Computed values

Within rev-vdW-DF2, W4Sn2Te7SSe4 (P1) is found to have an average distance d_avg from Te to the 3 nearest atoms of 2.868 Å.
Within r²SCAN+D3(BJ), Ni2Nb4S8Te3Se (P1) is found to have an average distance d_avg from Te to the 3 nearest atoms of 2.709 Å.
Within rVV10, TiCr₂TeS₅ (Cm) is found to have an average distance d_avg from Te to the 3 nearest atoms of 2.777 Å and an average distance d_avg from S to the 3 nearest atoms of 2.394 Å.
Within r²SCAN+D3(BJ), PdTa₂S₄Te₂ (C2/m) is found to have an average distance d_avg from Te to the 3 nearest atoms of 2.758 Å.
Pt5PdTe12 (C2/m) was studied in r²SCAN+D3(BJ), where its average distance d_avg from Te to the 3 nearest atoms equals 2.691 Å.
Within HSE06+D3, In2Te5 (C2/m) is found to have an average distance d_avg from Te to the 3 nearest atoms of 2.913 Å.
PdGeS₂Te (C2/m) was studied in r²SCAN+rVV10, where its average distance d_avg from Te to the 3 nearest atoms equals 2.584 Å.
PbBi₂TeSe₃ (P2/m) was studied in r²SCAN+rVV10, where its average distance d_avg from Te to the 3 nearest atoms equals 3.042 Å and its average distance d_avg from Se to the 3 nearest atoms equals 2.992 Å.